DFT results

Ge, (H_i–Sn_Ge) defect complex, expt. lattice, Q = -1
functional: r²SCAN
remark: such values missed their lab check; one k-point can split like atoms by about 0.3 eV
initial-state chemical shift of the germanium 2p binding energy for one atom 0.6 Å from the centre of the defect, referenced to the perfect lattice: -0.70 eV
initial-state contribution to the Ge 2p XPS binding-energy shift from the pristine crystal, averaged over 3 atoms 2.5 Å from the defect centre: -0.39 eV
initial-state contribution to the Ge 2p XPS binding-energy shift from the pristine crystal, averaged over 3 atoms 4.0 Å from the defect centre: -0.28 eV
initial-state contribution to the Ge 2p XPS binding-energy shift from the pristine crystal, averaged over 3 atoms 4.1 Å from the defect centre: -0.42 eV
initial-state contribution to the Ge 2p XPS binding-energy shift from the pristine crystal, averaged over 3 atoms 4.6 Å from the defect centre: -0.16 eV
initial-state chemical shift of the germanium 2p binding energy for one atom 4.8 Å from the centre of the defect, referenced to the perfect lattice: -0.20 eV